gaseous CH3CHNCHNHCH(CH3)2 was studied in ωB97M-V//ωB97X-D3(BJ) (remark: not checked against measurements), where its adiabatic IE equals 5.47 eV. The Pt–C complex (Pt<sub>Si</sub>–C<sub>i</sub>) in diamond cubic silicon (charge +1, spin 1/2, about Cs symmetry, nucleus: Si with 4 Si at 2.32 to 2.36 Å, 3.29 Å from the atom with the most spin, mean of 2 alike) was studied in hybrid DFT (HSE06) (remark: the isotropic part lacks core polarization), where its isotropic hyperfine constant a(²⁹Si) equals -44.2 MHz and its axial component b of the ²⁹Si hyperfine tensor (A∥ = a + 2b) equals -5.97 MHz. An In atom (neighbours O at 2.07, 2.19, 2.22, 2.29 and 2.38 Å; nearest metal Ga at 2.84 Å; 1.95 Å from the defect) with the most spin in its sphere at an O vacancy (charge +1; the missing O was bonded to 1 In, 1 Ga and 1 Zn; nearest metals Ga at 1.6 Å, Zn at 1.8 Å, In at 2.0 Å, Zn at 3.4 Å and In at 3.4 Å) in a-InGaZnO<sub>4</sub> obtained at a quenching rate of 3 K ps⁻¹ was studied in LAK on r2SCAN geometries (remark: not checked against measurements; a learned potential made the glass; the isotropic part lacks core polarization; this form is never the stable one in HSE06), where its ¹¹⁵In hyperfine tensor average (A<sub>xx</sub> + A<sub>yy</sub> + A<sub>zz</sub>)/3 equals 2353 MHz, its weakest principal hyperfine coupling to the indium-115 nucleus equals 2289 MHz, its ¹¹⁵In A-tensor principal value (middle by absolute value) equals 2292 MHz and its ¹¹⁵In HFCC (largest-magnitude principal component) equals 2479 MHz. Within DFT-LDA, Zn-doped wurtzite BeO with Zn on 33.3% of cation sites (fully relaxed, single Be<sub>32</sub>Zn<sub>16</sub>O<sub>48</sub> SQS) (remark: not checked against measurements) is found to have a piezoelectrically stiffened longitudinal sound velocity along the c axis of 9.08 km s⁻¹. Within DD-PBE0, the nitrogen-on-oxygen substitutional defect in amorphous indium-gallium-zinc oxide (In:Ga:Zn molar ratio of 3:1:1) (O position with first-shell Zn at 1.91, 1.94 Å and In at 2.10 Å in the undefected host, E<sub>F</sub> at the CB minimum, (1/2)N<sub>2</sub> and (1/2)O<sub>2</sub> as energy references) (remark: a learned potential made the glass; not checked against measurements, and a related check on crystals missed; one site in one model; may include the glass's own relaxation; includes a lasting rearrangement of the glass) is found to have a ΔE<sub>f</sub> (charge +1) of 5.78 eV. Within r2SCAN+rVV10, SiMe3(OH) adsorbed on hydroxylated α-Al2O3(0001), with 15.3 bridging OH per nm² (associative (non-dissociative) adsorption at 0.73 nm⁻²) is found to have a q<sub>ads</sub> (Bader, net) of -0.04 e and a shift in the local vacuum level above the surface upon adsorption of 0.17 eV. Within transition-state theory on r2SCAN+rVV10, the reaction aniline → NHPh* + H* (by N-H scission, opening one of the surface's Si-O bonds) on α-cristobalite SiO<sub>2</sub>(101) (Si-H coverage 4.9 nm⁻²) (1.63 nm² supercell, gas pressure 10 Pa) (remark: this method missed its lab check on sticking probabilities; the product can fall back, so it assumes a further step that takes 1 s; with estimated vibrations) is found to have a log10 of the site-normalised net rate (s⁻¹) at 150 °C, parallel reactions not considered of -24.9, a log10 of the site-normalised net rate (s⁻¹) at 250 °C, parallel reactions not considered of -22.8, a log10 of the site-normalised net rate (s⁻¹) at 350 °C, parallel reactions not considered of -21.3 and a log10 of the site-normalised net rate (s⁻¹) at 450 °C, parallel reactions not considered of -20.2. Within scalar-relativistic Hartree-Fock, an isolated neutral Co–Pd atom pair (for the lowest-energy unrestricted determinant found) (remark: unlike r2SCAN's) is found to have a 2M_S at R = 0.5 Å of 3.